DFT (r2SCAN) predicts that (101) cleavage of tin dioxide (P4_2/mnm) (rutile form, two oxygen-terminated surfaces, layer spacing at the cut 1.03 Å before cleavage) has a broken-bond density of 14.6 per nm² and an elastic stiffness C′_33 (x′_3 along the plane normal) of 381 GPa. DFT (r2SCAN) predicts that (10-10) cleavage of AlTi2N (P6_3/mmc) (MAX-phase structure, a corrugated cut whose sides interlock by 0.86 Å, with Al outermost on both sides) (remark: this cut was chosen for its relaxed work, and a flat one may break fewer bonds) has a broken-bond density of 29.6 per nm².